crystal & symmetry & system & functional & remark & result \\
\hline
titanium aluminum carbide Ti$_2$AlC & #194 & N bound to the Ti vacancy, N with 2 Al and 2 Ti neighbors, one Al having left its site to become an antisite on the Ti sublattice & RPBE on rescaled r2SCAN geometries & not checked against measurements; the lone vacancy reconstructs, with one Al atom moved from its own site to a site of Ti & binding energy of interstitial N to the vacancy (positive if they attract, without zero-point energy) 0.19 eV; binding energy of interstitial N to the vacancy (positive if they attract, with zero-point energy from r2SCAN) 0.21 eV \\
Ta (tantalum) & #229 & N–vacancy complex, N adjacent to 6 Ta & r²SCAN & not checked against measurements & binding energy of interstitial N to the vacancy (positive if they attract, without zero-point energy) 0.32 eV; binding energy of interstitial N to the vacancy (positive if they attract, with zero-point energy) 0.32 eV \\